DFT results

When CuGaTeS (I2<sub>1</sub>2<sub>1</sub>2<sub>1</sub>, No. 24) (T/K = 600) is calculated with r2SCAN, the cubic forces at classical thermal displacements percent of harmonic is 30, the four phonon percent of heat carrying phonons scattering is 23 and the tunnelling percent of conductivity is 7.
When NiRhAsO<sub>6</sub> (P-31c, No. 163) (T/K = 300) is calculated with r2SCAN+U, the cubic forces at classical thermal displacements percent of harmonic is 12, the four phonon percent of heat carrying phonons scattering is 4 and the tunnelling percent of conductivity is 2.
When Li<sub>4</sub>WO<sub>5</sub> (P-1, No. 2) (T/K = 300) is calculated with r2SCAN, the cubic forces at classical thermal displacements percent of harmonic is 17, the four phonon percent of heat carrying phonons scattering is 13 and the tunnelling percent of conductivity is 27.
We ran r2SCAN+U on Fe2PdO5 (C2/c) (at 600 K) and found that its cubic forces at classical thermal displacements percent of harmonic is 20, its four phonon percent of heat carrying phonons scattering is 12 and its tunnelling percent of conductivity is 14.
When kullerudite (NiSe<sub>2</sub>) (T/K = 600) is calculated with r2SCAN, the cubic forces at classical thermal displacements percent of harmonic is 26, the four phonon percent of heat carrying phonons scattering is 17 and the tunnelling percent of conductivity is 3.
When SrTa<sub>2</sub>O<sub>6</sub> (C2/m, No. 12) (T/K = 600) is calculated with r2SCAN, the cubic forces at classical thermal displacements percent of harmonic is 20, the four phonon percent of heat carrying phonons scattering is 10 and the tunnelling percent of conductivity is 9.
We ran r2SCAN+rVV10 on CaSb<sub>2</sub>Te<sub>4</sub> (R-3m, No. 166) (T/K = 300) and found that its cubic forces at classical thermal displacements percent of harmonic is 22, its four phonon percent of heat carrying phonons scattering is 10 and its tunnelling percent of conductivity is 6.
When BaP (Pbca) (at 600 K) is calculated with r2SCAN+rVV10, the cubic forces at classical thermal displacements percent of harmonic is 29, the four phonon percent of heat carrying phonons scattering is 12 and the tunnelling percent of conductivity is 12.